Computed values

formula  space group  theory  result
monoclinic C3H5KO4  No. 14  r²SCAN+rVV10  electrons per atom (filled shells, K 3p) 6.0; band centre from the valence band top (filled shells, K 3p) -11.04 eV; electrons per atom (filled shells, H 1s) 0.6; band centre from the valence band top (filled shells, H 1s) -5.33 eV; electrons per atom (filled shells, C 2p) 2.4; band centre from the valence band top (filled shells, C 2p) -5.15 eV
hexagonal intermetallic ZrCuAuAl  No. 186  r2SCAN  electrons per atom (filled shells, Zr 4d) 3.2; band centre from the Fermi level (filled shells, Zr 4d) -2.51 eV; electrons per atom (filled shells, Cu 3d) 9.7; band centre from the Fermi level (filled shells, Cu 3d) -3.50 eV; electrons per atom (filled shells, Au 5d) 9.5; band centre from the Fermi level (filled shells, Au 5d) -5.87 eV
BaAuSn2  Cmcm  r2SCAN  electrons per atom (filled shells, Ba 5p) 6.0; band centre from the Fermi level (filled shells, Ba 5p) -13.88 eV; electrons per atom (filled shells, Au 5d) 9.6; band centre from the Fermi level (filled shells, Au 5d) -5.03 eV; electrons per atom (filled shells, Sn 5s) 1.6; band centre from the Fermi level (filled shells, Sn 5s) -7.30 eV
hexagonal CsMo3Te3 (cesium molybdenum telluride)  No. 176  r²SCAN+rVV10  electrons per atom (filled shells, Cs 5p) 6.0; band centre from the Fermi level (filled shells, Cs 5p) -9.72 eV; electrons per atom (filled shells, Mo 4d) 5.2; band centre from the Fermi level (filled shells, Mo 4d) -3.16 eV; electrons per atom (filled shells, Te 5s) 1.8; band centre from the Fermi level (filled shells, Te 5s) -12.06 eV
tetragonal BaFe4Sb2O12  No. 87  r²SCAN+U  electrons per atom (filled shells, Sb 5p) 1.0; band centre from the valence band top (filled shells, Sb 5p) -4.75 eV; electrons per atom (filled shells, O 2p) 5.2; band centre from the valence band top (filled shells, O 2p) -2.66 eV
grattarolaite (Fe3O3(PO4))  R3m  r²SCAN+U  electrons per atom (filled shells, Fe 3d) 5.7; band centre from the valence band top (filled shells, Fe 3d) -5.29 eV; electrons per atom (filled shells, P 3p) 1.0; band centre from the valence band top (filled shells, P 3p) -5.36 eV; electrons per atom (filled shells, O 2p) 5.1; band centre from the valence band top (filled shells, O 2p) -2.84 eV
rhombohedral intermetallic SrMg2Ag2Sn2  No. 166  r2SCAN  electrons per atom (filled shells, Ag 4d) 9.8; band centre from the Fermi level (filled shells, Ag 4d) -5.36 eV; electrons per atom (filled shells, Sn 5s) 1.7; band centre from the Fermi level (filled shells, Sn 5s) -7.54 eV; electrons per atom (filled shells, Sn 5p) 4.0; band centre from the Fermi level (filled shells, Sn 5p) -2.31 eV
monoclinic intermetallic Ba12RhPt5  No. 12  r²SCAN+rVV10  electrons per atom (filled shells, Ba 5p) 6.0; band centre from the Fermi level (filled shells, Ba 5p) -14.01 eV; electrons per atom (filled shells, Rh 4d) 9.1; band centre from the Fermi level (filled shells, Rh 4d) -1.64 eV; electrons per atom (filled shells, Pt 5d) 9.5; band centre from the Fermi level (filled shells, Pt 5d) -2.90 eV
DyNiGe2  Cmcm  r2SCAN  electrons per atom (filled shells, Ge 4p) 2.9; band centre from the Fermi level (filled shells, Ge 4p) -3.72 eV
orthorhombic intermetallic TiIrPd  No. 63  r2SCAN  electrons per atom (filled shells, Ti 3d) 2.8; band centre from the Fermi level (filled shells, Ti 3d) -2.67 eV; electrons per atom (filled shells, Ir 5d) 8.0; band centre from the Fermi level (filled shells, Ir 5d) -3.15 eV; electrons per atom (filled shells, Pd 4d) 9.2; band centre from the Fermi level (filled shells, Pd 4d) -3.57 eV
Cu3Pt3Se8  R-3m  r2SCAN  electrons per atom (filled shells, Cu 3d) 9.7; band centre from the Fermi level (filled shells, Cu 3d) -2.40 eV; electrons per atom (filled shells, Pt 5d) 8.4; band centre from the Fermi level (filled shells, Pt 5d) -4.23 eV; electrons per atom (filled shells, Se 4p) 4.5; band centre from the Fermi level (filled shells, Se 4p) -3.73 eV
monoclinic Ti9SnO20 (titanium tin oxide)  No. 12  r2SCAN  electrons per atom (filled shells, O 2p) 4.9; band centre from the valence band top (filled shells, O 2p) -2.81 eV